Calculated properties

compound  case  theory  remark  result
amorphous ternary oxide containing indium and gallium in a mole ratio of 3 to 1  In atom (neighbours O at 2.11, 2.14, 2.15, 2.21, 2.34 and 2.40 Å; nearest metal In at 3.24 Å; 2.05 Å from the defect) at an O vacancy (charge +2; the missing O was bonded to 2 In and 1 Ga; nearest metals In at 2.1 Å, Ga at 2.4 Å, In at 2.8 Å, In at 3.1 Å and In at 3.5 Å)  HSE06 ΔSCF on r²SCAN geometries  not checked against measurements; a learned potential made the glass; includes a lasting rearrangement of the glass; without the cell's charged background, about 0.2 eV higher per unit of positive charge  EB(In 3d) − ⟨EB(In 3d, defect-free film)⟩ 0.39 eV
the aqueous cleavage of the Si-C bond of Si(CH2SiH3)2(OH)-CH2SiH3 (a cluster model of SiC or SiCO) by F⁻  3 further explicit waters, etchant at 1 mol/L, associative path  ωB97M-V/C-PCM//B3LYP-D4  this method missed its lab check  ΔG‡ at 25 °C (maximum rise in G from the reactants or any prior minimum) 138.3 kJ mol⁻¹; log10 of the pseudo-first-order Eyring rate constant per bond in s⁻¹ at 25 °C and 1 mol/L etchant -11.4